First-principles data

Crystal  Symmetry  Case  Theory  Remark  Result
AlGaZn₄As₂Se₄  P2  carriers: holes  HSE06 without spin-orbit coupling, averaged at 300 K, over all directions  -  HSE06 mean hole effective mass without spin-orbit coupling 0.60 m₀
SrSbO3  P21/c  (011) surface  r²SCAN  -  surface formation energy 0.34 J/m²
copper chromium selenophosphate (CuCrP₂Se₆)  C2  -  r2SCAN+rVV10  -  volume per atom 22.2 Å³ per atom
VS  P63/mmc  -  r²SCAN  -  K0 97 GPa
ZnBeMn₁₁Ca₅P₁₂  P1  -  HSE  -  calculated energy band gap 1.35 eV
WLa₃O₇  P2₁/m  -  r2SCAN+U  -  ρ_calc 7.24 g/cm^3; decomposition energy ΔEd (compound minus competing phases) 10 meV per atom
Ba(O2)2  C2/m  no spin  r2SCAN+rVV10  -  calculated energy band gap 0.13 eV
beta-SnSe  Cmcm  -  vdW-DF3-opt2  -  barrier height for layer gliding 4.21 meV Å⁻²
ThPS  P4/nmm  -  r2SCAN+rVV10  -  ρ_calc 7.64 g/cm^3; decomposition energy ΔEd (compound minus competing phases) 15 meV per atom; atomisation energy per atom 6.11 eV atom⁻¹; total DOS at the Fermi energy 0.31 per eV per atom
SnGe₇(310)  P4̄3m  -  r2SCAN+rVV10  -  surface formation energy 1.19 J/m²
Ta₆CN  P3̄1c  -  r²SCAN  -  ρ_calc 15.47 g/cm^3; decomposition energy ΔEd (compound minus competing phases) 108 meV per atom; atomisation energy per atom 8.07 eV atom⁻¹; total DOS at the Fermi energy 0.79 per eV per atom
Ir₁₅Pd₂Ag₁₅S₃₂  Pm  -  r2SCANh  -  calculated energy band gap 0.82 eV
Sr₂ZnGe₃P₆O₂₄  P1  -  r²SCAN  -  E_form -2.38 eV atom⁻¹
Bi6CuZr6S19Cl5  Pmn21  -  r2SCAN+rVV10  -  E_form -1.21 eV atom⁻¹
Mo₄GaS₈  F4̄3m  -  r²SCAN  -  ρ_calc 5.03 g/cm^3; decomposition energy ΔEd (compound minus competing phases) -12 meV per atom; atomisation energy per atom 4.70 eV atom⁻¹
EuCo2B2  I4/mmm  (001) surface  r²SCAN  -  r2SCAN molecular adsorption energy of CH₄ -0.17 eV
TaHf₂C₃  C2/m  neutral C-site vacancy  r²SCAN  -  total magnetic moment difference (cell with one vacancy minus perfect cell) 0.00 Bohr magnetons
TiHf₄N₄  I4/m  dilute Cu solute  r²SCAN  -  E_sol(Cu) 2.42 eV; ΔH_sol(Cu) at saturation 2.64 eV; Cu impurity relaxation volume Ω_rel 1.2 Å³; change in heat of solution ΔH_sol on going from the elemental reference to saturation 0.21 eV
Sr2Zr3N5  P21/m  -  a learned potential, Reuss's bound at 300 K, on a structure that the potential relaxed and DFT didn't  -  Reuss bulk modulus at 300 K from a machine-learning interatomic potential 153.8 GPa
Tl2In2SeS3  Fmm2  -  r2SCAN+rVV10  -  volume per atom 26.0 Å³ per atom
Bi₂Pd₁₅Ca₃  P4/mmm  -  r²SCAN  -  net magnetization 0.00 μ_B/atom
ZnZrN2  P2/m  -  HSE  -  volume per atom 12.3 Å³ per atom
B2TeO6  P-1  -  r2SCAN+rVV10  -  volume per atom 10.6 Å³ per atom
MgCd2BeS4  Pc  -  HSE  -  volume per atom 21.5 Å³ per atom
AlSiCN  P3m1  -  HSE  -  calculated energy band gap 1.98 eV
CdAgCa₃As₂Te₂  R3m  -  r²SCAN  -  K0 48 GPa
Sn₂AgPd₁₁Te₄  P4mm  -  r²SCAN  -  elastic shear modulus 23 GPa; Young's modulus of elasticity 63 GPa
Mo₂AlLiN₄  Pnnm  -  r²SCAN  -  net magnetization 0.00 μ_B/atom
MnTiV4O14  P-3  -  r2SCAN+U  the magnetic order is undecided  net magnetization 0.15 μ_B/atom
Rh2In2Sn  P3m1  -  GGA-PBEsol  -  volume per atom 18.9 Å³ per atom
NbCuK₂OTe₃  P2₁/c  -  HSE  -  calculated minimum vertical gap between the valence and conduction bands 2.07 eV; calculated band-gap energy (incl. SOC) 2.00 eV
BaPt4  R-3m  -  r²SCAN  -  volume per atom 19.8 Å³ per atom